Simulation summary

| Compound | Space group | Case | Theory | Remark | Result |
|---|---|---|---|---|---|
| c-BN | - | magnesium-on-boron substitution next to a hydrogen interstitial defect, charge -2, atom: Mg with 1 H at 1.58 Å, 4 N at 1.81 to 1.85 Å and 1 B at 2.26 Å, part of the defect | r2SCAN ΔSCF | such values missed their lab check, which had only other elements; the frozen core may make Mg's shifts 10 to 20% too large | core-level Mg 2p binding-energy shift (relative to Mg on B's site at charge -1) -0.79 eV; initial-state part of the Mg 2p shift (relative to Mg on B's site at charge -1) -0.69 eV; final-state (screening) part of the Mg 2p shift (relative to Mg on B's site at charge -1) -0.10 eV |
| Al(C2H5)3 adsorbed on the Br-precovered (6.9 nm⁻²), Al/Sc-terminated Al3Sc(111) surface | - | simulation cell of 1.16 nm² in the surface plane | RPBE//rev-vdW-DF2 | the same calculation in rev-vdW-DF2 missed its lab check on clean surfaces; it binds differently on the clean surface | change in adsorption energy from the clean surface (positive if weaker) 0.41 eV |
| amorphous In-Ga-Zn oxide (In:Ga:Zn = 1:1:2) | - | O atom (bonded to 1 In, 1 Ga and 1 Zn; 2.85 Å from the defect) at an O vacancy holding two H (charge 0; as two H on metals; the missing O was bonded to 1 Ga and 2 Zn; nearest metals Ga at 1.9 Å, Zn at 1.9 Å, Zn at 2.1 Å, Zn at 3.1 Å and Ga at 3.3 Å) | HSE06 on r2SCAN geometries | such values missed their lab check; a learned potential made the glass | quadrupole coupling C_Q of ¹⁷O 5.96 MHz |
| missing oxygen atom near the interface of o-HfO2(100) on a-Al2O3 | - | distance to interface 2 = 1.0 Å, in a-Al2O3, nearest neighbors 2 × Al, 1 × Hf | r²SCAN | one site in one model; a lower structure may be missing; the same calculation in HSE06 missed its lab check | transition level above valence band of orthorhombic HfO2 (+2/+1) 2.61 eV |
| gallium nitride GaN | - | boron-on-gallium substitution next to a sulfur-on-nitrogen substitution, q = +1 | r²SCAN | such values missed their lab check | initial-state N 1s binding-energy shift from the perfect crystal (mean over 3 atoms 2.1 Å from the defect's centre) 0.70 eV |
| Ga-Zn-O in the amorphous phase (Ga:Zn at. ratio 5:1) | - | Zn atom (bonded to 3 O at 1.88 to 2.00 Å), defect-free quenched configuration #6 | r²SCAN | such values missed their lab check; a learned potential made the glass | quadrupole coupling C_Q of ⁶⁷Zn 36.9 MHz; field-gradient asymmetry η 0.66 |
| a regular Si-O bond near the interface of SiO2 on Si0.75Ge0.25(001) strained to Si | - | 0.6 Å into the Si0.75Ge0.25 from interface 1, total charge 0, reaction: Si-O + HF → Si-F + H-O | r²SCAN | one path at one site in one model; not checked against measurements | forward barrier 1.04 eV; reverse barrier 0.36 eV; reaction energy (final less initial state) 0.68 eV |
| α-Al2O3(1-102) (initially bare) at a coverage of 12.3 HF/nm² | - | lateral cell area of 1.22 nm² | r2SCAN+rVV10 | a rebuilt layer, which a real surface needn't reach | mean Bader charge before the modification (surface Al bonded to 1 F of the added atoms) 2.59 e; mean Bader charge after the modification (surface Al bonded to 1 F of the added atoms) 2.60 e; mean length of the intact back bonds to O before the modification (surface Al bonded to 1 F of the added atoms) 1.902 Å; mean length of the intact back bonds to O after the modification (surface Al bonded to 1 F of the added atoms) 1.883 Å |
| HfZrO4 | Pc | Si on Hf's site next to interstitial O, polar orthorhombic phase, Hf and Zr in alternate (001) planes, charge +1, spin 1/2, about C1 symmetry, nucleus: Zr with 7 O at 2.03 to 2.31 Å, 2.91 Å from the atom with the most spin | PBEsol on HSE06 geometries | this charge is never the stable one; the isotropic part is numerically unsure by about 3 MHz; the isotropic part lacks core polarization | isotropic ⁹¹Zr hyperfine coupling a -0.98 MHz |
| cubic W | Pm-3n, cubic | sulfur hopping between interstitial positions | r2SCAN+rVV10 + harmonic transition-state theory on rescaled r2SCAN geometries and vibrations | not checked against measurements; most of the impurity would be trapped at vacancies, so a measured diffusivity would be lower | log10 of the diffusivity in m²/s (100 °C) -17.8; log10 of the diffusivity in m²/s (400 °C) -12.6; log10 of the diffusivity in m²/s (800 °C) -10.1; activation energy of diffusion (Arrhenius slope at 400 °C) 0.88 eV; log10 of the diffusion prefactor D0 in m²/s (400 °C) -6.0 |
| anatase cell of 16 TiO2 units with 1 Al and 1 V occupying Ti positions | - | Pm-symmetry configuration, lowest in energy of those found, stress σ = 0 | r2SCAN+rVV10 | not checked against measurements | largest displacement of O from its ideal site 0.14 Å |
| OH-terminated amorphous SiO2 (4.1 OH nm⁻²) | - | C atom (in a molecule with no bond to the surface; bonded to H and 2 C; one of 5 alike) of intact adsorbed aniline, surface coverage 0.69 nm⁻² | PBEsol ΔSCF on r2SCAN+rVV10 geometries | not checked against measurements; one small patch, and a learned potential made the glass; the surface is metastable, as it has a lower form | core-level C 1s binding-energy shift (relative to C bonded to H and 2 C in gaseous aniline, a mean over 5 such atoms) 0.00 eV |
| the reactant complex of the gas-phase protolysis MoOCl3F + HF → MoOCl2F2 + HCl | - | singlet | ωB97X-D3(BJ) | - | Mo-Cl distance (bond that the reaction breaks) 2.32 Å; Mo-Cl Mayer bond order (bond that the reaction breaks) 0.98; H-F distance (bond that the reaction breaks) 0.94 Å; H-F Mayer bond order (bond that the reaction breaks) 0.91; Mo-F distance (bond that the reaction forms) 2.59 Å; Mo-F Mayer bond order (bond that the reaction forms) 0.18 |
| Cl-terminated Si0.5Ge0.5(100)-(2×1) surface with one Cl per dimer atom | - | etch step Cl(g) → Cl (on the site's own Ge), with none of the surface's bonds parted, though Ge-Ge is stretched to 3.0 Å (the first reaction of Cl• near the Ge-Si dimer bond of (*Ge)2(*SiCl)GeCl), one Ge whose initial neighbour distances are Cl 2.16, Ge 2.44, Ge 2.45, Si 2.47 Å, in a 1.22 nm² cell | rev-vdW-DF2//r2SCAN+rVV10 | not checked against measurements; one random arrangement of the alloy; without the halogen atom's spin-orbit coupling | adsorption energy before reaction (negative if bound) -0.36 eV |
| vapor-phase ligand metathesis of SnCl2 with SiH(CH3)3 giving SnHCl and SiCl(CH3)3 | - | - | ωB97X-D3(BJ) | - | Sn-H distance (new bond in the first product) 1.77 Å; Sn-H Mayer bond order (new bond in the first product) 0.96; Hirshfeld charge on the Sn in the first product 0.39 e; Si-Cl distance (new bond in the second product) 2.08 Å; Si-Cl Mayer bond order (new bond in the second product) 1.09; Hirshfeld charge on the Si in the second product 0.39 e |
| the aqueous oxidation of the Si-Si bond of SiHF2-SiH3 (a cluster model of silicon) by H2O2 with F⁻ | - | 3 further explicit waters, etchant at 1 mol/L, its parts already together, multistep oxidation | r2SCAN-D4/SMD//B3LYP-D4 | this method missed its lab check | Gibbs energy barrier at 25 °C (largest rise from the reactants or any minimum reached first, even off the path) 36.6 kJ/mol; log10 of the Eyring rate per bond in s⁻¹ (25 °C, 1 mol/L of preassociated etchant) 6.4 |